First-principles data

Crystal & Symmetry & System & Method & Result \\
\hline
triclinic Bi2In2S5O & P1, #1 & (010) biaxial strain, ε = -1.5% & r2SCAN & longest center-to-vertex distance in the O coordination polyhedron 2.307 angstrom; out-of-plane strain normal to (010) 1.906 % \\
monoclinic CaWO4 & P2/c, #13 & (100) biaxial strain, ε = +0.8% & r2SCAN & longest center-to-vertex distance in the O coordination polyhedron 2.382 angstrom; out-of-plane strain normal to (100) -0.594 % \\
β-TaNO & P21/c, #14 & (010) biaxial strain, ε = +1.6% & r2SCAN & longest center-to-vertex distance in the O coordination polyhedron 2.177 angstrom; out-of-plane strain normal to (010) -1.054 % \\
monoclinic SrCaBi4O8 & Cm, #8 & (100) biaxial strain, ε = +2.4% & r2SCAN+D3(BJ) & longest center-to-vertex distance in the O coordination polyhedron 2.298 angstrom; out-of-plane strain normal to (100) -1.113 % \\
Sr2Sb2O7 weberite & - & - & r2SCAN & longest center-to-vertex distance in the O coordination polyhedron 2.030 angstrom \\
orthorhombic AgAlO2 & - & uniaxially strained by +1.5% along [001] & r2SCAN & longest center-to-vertex distance in the O coordination polyhedron 1.764 angstrom; avg. transverse strain εT -0.585 % \\
orthorhombic HfO2 & Pmn21, #31 & - & r2SCAN & longest center-to-vertex distance in the O coordination polyhedron 2.286 angstrom \\
brookite TiO2 & Pbca, #61 & uniaxially strained by +1.6% along [001] & r2SCAN & longest center-to-vertex distance in the O coordination polyhedron 2.082 angstrom; avg. transverse strain εT -0.475 % \\
CuCrO2 & Cmcm & at 1.5 GPa & PBEsol & longest center-to-vertex distance in the O coordination polyhedron 1.966 angstrom; volume change -1.063 % \\
CdPtSn2O6 & Cmmm & - & r2SCAN & longest center-to-vertex distance in the O coordination polyhedron 2.348 angstrom \\
β-Ga2O3 & C2/m, #12 & (100) biaxial strain, ε = -2.4% & r2SCAN & longest center-to-vertex distance in the O coordination polyhedron 2.046 angstrom; out-of-plane strain normal to (100) 2.921 % \\
orthorhombic CaO2 & Immm, #71 & (100) biaxial strain, ε = -2.25% & r2SCAN & longest center-to-vertex distance in the O coordination polyhedron 1.504 angstrom; out-of-plane strain normal to (100) 2.041 % \\